Calculated properties

Formula	Space group	Case	Functional	Remark	Result
FeCl2(10-14)	-	reaction Fe* + 2 Cl* + Hacac(g) → Fe vacancy + FeCl(acac)(g) + HCl(g) at a top Fe atom (originally bonded to 5 Cl), 1.50 nm² cell	RPBE//r²SCAN+rVV10	r2SCAN+rVV10 missed its lab check on which materials etch; includes a rearrangement of the surface; its electronic state is in doubt; the vacancy's form may be peculiar to r2SCAN+rVV10	overall ΔE per removed atom 0.08 eV
Si on the Hf sublattice at the 180° domain boundary on (010) in polar orthorhombic HfO₂ (Pca2_1, No. 29)	-	locally Pbca boundary, tetragonal motif reversed, polar layers not offset, defect with charge 0 at (0, 0, 0) in the paraelectric parent cell, 106 Å² of boundary per defect	r²SCAN on r²SCAN+rVV10 geometries	not checked against measurements	defect–domain-wall binding energy (positive = attractive) 0.007 eV; unsigned energy difference of the defect between the two domains 0.001 eV
the reaction Mo(PF3)6(g) + 4 SiH3Cl(g) → MoSi2(s) + 6 PF3(g) + 2 SiCl2(g) + 6 H2(g)	-	-	optB88-vdW//rev-vdW-DF2	this method missed its lab check, putting depositions too far uphill	reaction energy (electronic) 4.42 eV; reaction free energy at 200 °C with each gas at 1 bar -2.37 eV; reaction free energy at 300 °C with each gas at 1 bar -3.63 eV; reaction free energy at 400 °C with each gas at 1 bar -4.89 eV
electron-induced loss of a singly charged fluorine cation from gas-phase IrF₃(NH₂) leaving neutral IrF₂(NH₂) and 2 free electrons	-	-	PBE0-D3(BJ)//ωB97X-D3(BJ)	not checked against measurements	thermochemical threshold at 0 K 21.06 eV
amorphous Ga-Zn oxide (Ga:Zn = 5:1)	-	O atom (bonded to 3 Ga; 3.36 Å from the defect) at interstitial H (charge +1; as a hydroxyl; nearest metals Ga at 2.4 Å, Ga at 2.6 Å, Ga at 2.6 Å, Ga at 2.8 Å and Ga at 3.4 Å)	HSE06 on r²SCAN geometries	such values missed their lab check; a learned potential made the glass; includes a lasting rearrangement of the glass	oxygen-17 quadrupolar coupling C_Q 5.06 MHz
bare NiSi (010) substrate (Pnma axes, b < a, c)	-	surface Ni atom (bonded to 4 Si, and to Cl and W of the adsorbate; 0.4 Å above the adsorbate-free surface's top heavy atom) beside reacted WCl6 (split into Cl4W (on Ni and Si) and 2 × Cl (on Si)), 0.89 nm⁻² coverage	r²SCAN on r²SCAN+rVV10 geometries	the thin slab distorts; the surface is metastable, as it has a lower form; other products may be lower	initial-state Bader charge of Ni (no core hole) -0.25 e; Q_Bader of Ni (final state, incl. core-hole charge) 0.08 e
InGaZnO4	P2/m	Re on Ga's site, Ga and Zn ordered in rows, charge +4, atom: In with 6 O at 2.12 to 2.53 Å, 3.8 Å from the defect	PBEsol ΔSCF on r²SCAN geometries	such values missed their lab check, which had only other elements	In 3d binding energy shift with respect to the corresponding site in the pristine bulk 1.23 eV; In 3d binding energy minus its site-averaged value in the defect-free lattice 1.21 eV
bare C54-TiSi2(001)	-	C atom (bonded to 2 O and C, and to Si of the surface) of intact adsorbed CF3COOH, coverage 0.64 per nm²	PBEsol ΔSCF on r²SCAN+rVV10 geometries	its lab check passed, but had no case like this; the thin slab distorts; the surface is metastable, as it has a lower form	BE(C 1s) relative to the Fermi edge with single-line experimental calibration 287.70 eV
O-vacancy defect in an a-In-Zn-O film composition of In:Zn = 1:3 (atomic)	-	model 7 (153 atoms/cell), Fermi level at EC, reservoir ½O₂	DFT-r2SCAN	a learned potential made the glass; not checked against measurements	formation energy at the most stable site in charge state +2 0.98 eV
Σ3 (111) symmetric tilt grain boundary about the [11̄0] axis in CsCl-type NiAl, with an interstitial H	-	solute concentration per unit boundary area: 3.52 nm⁻²	r²SCAN + Landauer transport	this method missed its lab check on pure metals' clean boundaries; may not be converged	ΔγGB (specific resistance change from the clean GB) 0.030 fΩ m²; RA 0.730 fΩ m²; average reflection probability R 44.1 %; area-normalized Landauer conductance 0.6042 ×10¹⁵ S/m²
gaseous MnCp2	-	name: bis(cyclopentadienyl)manganese	ωB97M-V without VV10//ωB97X-D3(BJ)	a ground state's spin is unsure	molecular dipole moment 0.00 D
hydroxylated MgO(111) surface with 13.1 bridging OH groups per nm²	-	C atom (bonded to 3 H and Al; one of 3 alike) of intact adsorbed AlMe3, 1.09 nm⁻² coverage	r²SCAN on r²SCAN+rVV10 geometries	-	initial-state Bader charge of C (no core hole) -0.68 e; Q_Bader of C (final state, incl. core-hole charge) -1.34 e; Bader electrons gained by the adsorbate upon core-hole creation (overestimates the charge transfer) 0.08; max–min spread in initial-state C 1s chemical shifts among like atoms 0.11 eV
HfO₂ (polar orthorhombic, Pca2_1) with Ce on 6.25% of cation sites, dopants filling adjacent cation planes in turn, the planes perpendicular to the orthorhombic c axis of the polar phase	-	relaxed lattice, Hf₃₀Ce₂O₆₄ simulation cell	DFT-PBEsol	-	unit-cell dimension a 5.248 angstrom; unit-cell dimension along the b axis 5.047 angstrom; unit-cell dimension along the c axis 5.069 angstrom
gas-phase dissociative electron attachment e⁻ + SiCl2(OiPr) → SiCl(OiPr) + Cl⁻	-	-	ωB97M-V//ωB97X-D3(BJ)	not checked against measurements	thermochemical threshold at 0 K -1.02 eV
siloxane-bridged (0001) surface of α-quartz SiO₂, initially bare, after substitution of 2 F for each of 4.9 O atoms per nm²	-	removal of one surface atom as SiF4(g), 1.44 nm² slab cell	rev-vdW-DF2//r²SCAN+rVV10	not checked against measurements; a rebuilt layer, which a real surface needn't reach; an upper bound	E_rem, lowest value among the sites found, any ligands sourced from the surface 5.58 eV
2H-molybdenum ditelluride	-	Te-site Cl, using elemental reference phases for the atomic chemical potentials	r²SCAN+rVV10 with HSE06 band edges	not checked against measurements	E_form (EF at midgap) -0.35 eV; defect charge state q (EF at midgap) 1 e
polar Pca2₁ phase of HfO₂ doped with N on 9.38% of anion sites and compensated by vacancies on 4.69% of O sites	-	relaxed lattice, Hf₃₂O₅₅N₆ simulation cell	r²SCAN+rVV10	not checked against measurements	unit-cell dimension a 5.206 angstrom; unit-cell dimension along the b axis 5.028 angstrom; unit-cell dimension along the c axis 5.086 angstrom
amorphous In-Ga-Zn-O (In:Ga:Zn = 3:1:1)	-	In atom (bonded to 5 O; to 6 O without the defect; 2.52 Å from the defect) at an O vacancy (charge +2; the missing O was bonded to 2 In, 1 Ga and 1 Zn; nearest metals Zn at 2.1 Å, In at 2.5 Å, In at 2.5 Å, Ga at 2.7 Å and In at 3.5 Å)	HSE06 on r²SCAN geometries	such values missed their lab check, which had only other elements; a learned potential made the glass; includes a lasting rearrangement of the glass	quadrupole coupling constant C_Q of ¹¹⁵In 122 MHz
AlMe3 adsorbed on bare Si(111), with adatoms and rest atoms (2×2)	-	coverage 0.65 per nm², intact	ωB97M-V//r²SCAN+rVV10	the same calculation in r2SCAN+rVV10 missed its lab check; at best metastable, as a reacted form is lower in r2SCAN+rVV10	adsorption energy with respect to half a free trimethylaluminium dimer -0.68 eV
the first transition state in the aqueous cleavage of the Si-O bond of Si(OH)3-OH by HF	-	3 further explicit waters, etchant at 1 mol/L, associative path; at this point: Si-F forms	ωB97M-V/SMD//B3LYP-D4	-	Wiberg bond index of the Si–O bond to the leaving group 0.70; IAO charge on the central Si atom 1.92 e; intrinsic atomic orbital (IAO) charge of the departing oxygen -0.90 e; Wiberg bond order (WBO) of the forming silicon–fluorine bond 0.21
gaseous SiMe2(NH2)	-	name: amidodimethylsilicon	ωB97M-V//ωB97X-D3(BJ)	not checked against measurements	VIE 6.68 eV; adiabatic ionisation potential (AIP) 5.54 eV; EA_v 0.15 eV; adiabatic electron affinity 0.83 eV; E(neutral) − E(anion) at the anion's equilibrium geometry 1.54 eV
4H-silicon carbide	-	C-site P, Wyckoff 2a site with 4 Si neighbours, mean distance 1.89 Å, chemical potentials set to the elemental phases	rev-vdW-DF2 with HSE06 band edges	not converged with the cell's size; not checked against measurements	E_form (EF at midgap) 1.90 eV; defect charge state q (EF at midgap) 1 e
gaseous GaHF2	-	name: difluorohydridogallium	ωB97M-V without VV10//ωB97X-D3(BJ)	not checked against measurements	average static electronic dipole polarizability 3.94 Å3
amorphous In-Ga mixed oxide with a molar In-to-Ga ratio of 2:1	-	In atom (neighbours O at 2.00, 2.07, 2.12, 2.15, 2.34 and 2.45 Å; nearest metal In at 2.96 Å; 5.21 Å from the defect) at an O vacancy (charge +1; the missing O was bonded to 2 In and 1 Ga; nearest metals Ga at 1.8 Å, In at 2.2 Å, In at 2.6 Å, In at 3.2 Å and In at 3.4 Å)	HSE06 on r²SCAN geometries	a learned potential made the glass; it may ionize in a larger cell; this form is never the stable one in HSE06	s-orbital spin population in the atom's PAW sphere 0.004 electrons; p-electron spin moment of the atom within its PAW sphere 0.002 electrons; d component of the site-projected spin magnetisation (PAW sphere) 0.001 electrons